1. Fr2Rb3IO6 (space group C2/m): r²SCAN computed energy gap 2.13 eV